Computed values

Mo2N (space group I41/amd) / PBEsol + non-self-consistent spin-orbit coupling on rescaled r2SCAN geometries (remark: not checked against measurements) / bulk ballistic conductance per unit area along [001] at 300 K 0.878 ×10¹⁵ S/m²
the gas-phase ion-pair formation e⁻ + Ni(CNMe) → Ni⁺ + CNMe⁻ (as loosely held pieces) + e⁻, CNMe: methyl isocyanide / ωB97M-V//ωB97X-D3(BJ) (remark: not checked against measurements; unsure, as CCSD(T) disagrees) / reaction threshold energy from thermochemistry at 0 K 8.97 eV
the gas-phase ion-pair formation e⁻ + TMDSO → CH3SiH(O)CH3⁻ + SiHMe2⁺ + e⁻, parent molecule: 1,1,3,3-tetramethyldisiloxane / CCSD(T)//ωB97X-D3(BJ) (remark: not checked against measurements) / reaction threshold energy from thermochemistry at 0 K 9.48 eV
amorphous SiO2 surface with an OH density of 4.1 nm⁻², reaction O-H* + SiMe3(NMe2) → O-SiMe3* + HNMe2 (first ligand exchange), 1.45 nm² slab cell / r2SCAN+rVV10 (remark: this method missed its lab check on barriers; a barrierless path may exist; a higher saddle may lie on the way; one patch of a glass that a learned potential made; the saddle covers only a later part of the step) / barrier height with respect to the start of the path 0.75 eV / ETS relative to separated reactants -0.64 eV / activation energy of the reverse reaction starting from the adsorbed products 0.86 eV / overall energy barrier including desorption (largest rise from any state to a later one) 0.75 eV
A-type lanthanum(III) oxide, Br on the O site (Br_O), Wyckoff site 1a, neighbours La: 6, O: 6, mean distance 2.94 Å, each chemical potential equal to the energy per atom of the pure element / r2SCAN with HSE06 band edges (remark: a lower state may be missing; not checked against measurements) / E_form (EF at midgap) 2.77 eV / favored charge state for the Fermi level at the gap center 1 e
chlorine-passivated silicon (001) 2×1 surface having SB steps with rebonded edge atoms, reaction SiH4(g) + Cl* → H* + SiH3Cl(g) (exchange with a surface group; the two bonds swap partners) at a surface Si atom that is rebonded to a step, 4.73 nm² slab cell / r2SCAN+rVV10 / ZPE contribution to the surface reaction barrier Ea, referenced to the adsorbed reactant -0.02 eV / difference in zero-point energy between the transition state and the separated reactants 0.03 eV / zero-point vibrational energy (ZPVE) correction to the adsorption energy of the reactant before it reacts 0.05 eV / ΔE_ZPE of the overall reaction, from separated reactants to separated products 0.04 eV
reaction Ru(tmm)(CO)3* → Ru(CH2C(CH)CH2)(CO)3* + H* on Ru(0001) precovered with 1.9 tmm per nm², 1.59 nm² cell, tmm: trimethylenemethane / r2SCAN+rVV10//rev-vdW-DF2 (remark: the same calculation in rev-vdW-DF2 missed its lab check on clean surfaces' barriers) / Ea from the adsorbed reactant 0.47 eV / transition-state energy relative to the gas-phase reactant -3.33 eV / transition-state destabilisation relative to the clean surface, both energies referenced to the gas (positive = less stable) 0.29 eV
wet-etch step in which HCl in water breaks the Si-Ge bond of the SiGe cluster model SiH2(GeH3)-GeH3, 3 more waters included explicitly, 1 mol dm⁻³ etchant with its components already associated, proceeds directly with no adduct / PBE0-D3(BJ)/SMD//B3LYP-D4 (remark: this method missed its lab check; the change with temperature is unreliable; rough, as its top isn't a saddle; ωB97M-V's barriers for Ge and SiGe are far above those from measured etch rates) / log10(k_Eyring/s⁻¹) per bond at 80 °C with 1 mol/L pre-associated etchant -5.6
ZrO2:Si in the polar orthorhombic phase at 12.5% cation substitution, the dopants filling adjacent (100) cation planes in turn, variable-cell relaxation to zero stress, Zr28Si4O64 supercell / r2SCAN+rVV10 / V per cation 33.02 Å3 / mean anion polar displacement (fluorite reference) 0.185 Å
amorphous In-Ga-Zn-O (In:Ga:Zn = 10:1:1), In atom (bonded to 6 O; 3.90 Å from the defect) at an O vacancy holding one H (charge +1; as H on metal; the missing O was bonded to 4 In; nearest metals In at 2.1 Å, In at 2.2 Å, In at 2.3 Å, In at 2.6 Å and In at 3.5 Å) / DFT-r2SCAN (remark: not checked against measurements; a learned potential made the glass; without the cell's charged background, about 0.2 eV higher per unit of positive charge; with the core hole its sign may differ) / ΔEB(In 1s, initial state) with respect to the pristine-film In average 0.02 eV / defect-induced initial-state shift in the In 1s binding energy of the same atom -0.02 eV
normal Zn-O bond near the interface of a-HfO2 on a-InGaZn4O7, 0.2 Å into the amorphous HfO2 from interface 1, total charge 0, reaction: among the atoms of Zn-O + HF, a step that breaks Zn-O, Zn-O, Hf-O, Hf-F, Hf-O, Hf-O, Hf-F, Hf-O and O-H and forms Ga-O, Hf-O, Hf-O, Hf-O, Hf-F, Hf-F and O-H / DFT-HSE06 (remark: one path at one site in one model; a more direct path may be much lower; not checked against measurements) / apparent activation energy relative to the separated neutral site and gas-phase HF 0.67 eV
MoClBr2 + Cl⁺ + 2e⁻ channel in the electron ionization of gas-phase MoCl2Br2 / ωB97M-V//ωB97X-D3(BJ) (remark: not checked against measurements) / reaction threshold energy from thermochemistry at 0 K 16.32 eV
the reaction CH3NH2* → CH3* + NH2* on Si-terminated C49-TiSi2(021) (axes a < c < b) / RPBE//rev-vdW-DF2 (remark: not checked against measurements) / energy change of the surface reaction, each species adsorbed on its own -1.32 eV
a free-standing (010) film of 6 cation layers cut from polar orthorhombic (Pca21) ZrO2, polar axis c, with 2 H2O taken up on each face per 27 Å² cell / LDA on r2SCAN+rVV10 geometries (remark: not checked against measurements; sensitive to the arrangement of H) / vacuum-level difference ΔE_vac between the two sides (absolute value) 0.00 eV
clean W(110), inhibitor layer of methoxytrimethylsilane (bound by SiMe3(OMe) → SiC4H11O* + ½ H2), lateral cell area: 1.48 nm² / rev-vdW-DF2//r2SCAN+rVV10 (remark: r2SCAN+rVV10 missed its lab check on layers' densities and losses; a molecule has in effect broken) / mean reaction energy of the molecules added between 1.3 and 2 per nm² -1.48 eV / mean reaction energy of the molecules added between 2 and 2.7 per nm² -0.52 eV / mean reaction energy of the molecules added between 2.7 and 3.4 per nm² 1.33 eV
amorphous In-Ga-Zn-O (In:Ga:Zn = 3:1:1), O atom (bonded to 1 In, 1 Ga and 1 Zn; 2.53 Å from the defect) at an O vacancy (charge +2; the missing O was bonded to 1 In and 2 Ga; nearest metals Ga at 2.0 Å, In at 2.1 Å, Ga at 2.3 Å, Zn at 2.7 Å and In at 3.4 Å) / DFT-r2SCAN (remark: such values missed their lab check; a learned potential made the glass; the sign means little, as η is near 1) / ¹⁷O quadrupolar coupling constant C_Q -3.62 MHz / electric-field-gradient (EFG) asymmetry η 0.93